DFT results

InPd2SnBi (C2/m) was studied in DFT-PBEsol, where its formation energy equals -0.37 eV per atom.
La2Rh2Au (P4/mbm, no. 127) was studied in N12 (remark: doubtful: it includes the strain energy of another functional's geometry), where its formation energy equals -0.70 eV per atom.
InSbSTe2 (Pm, no. 6) was studied in MS-PBEl (remark: doubtful: it includes the strain energy of another functional's geometry), where its formation energy equals -0.21 eV per atom.
Within DFT-r2SCAN, Ba4Sr4Ca5 (I4/m) is found to have a formation energy of 0.04 eV per atom.
Within rSCAN, ordered SrAl0.5In0.5Bi2 (Pmma, no. 51) (remark: doubtful: it includes the strain energy of another functional's geometry) is found to have a formation energy of -0.39 eV per atom.
Within PET-OMat-S (machine-learned potential), Lu3NiGa2In3 (P-62m, no. 189) is found to have a formation energy of -0.53 eV per atom.
Within N12, La2Ni2O5 (C2/c, no. 15) (remark: doubtful: it includes the strain energy of another functional's geometry) is found to have a formation energy of -2.20 eV per atom.
NaH3Si2O6 (Fdd2, no. 43) was studied in DFT-PBEsol, where its formation energy equals -2.11 eV per atom.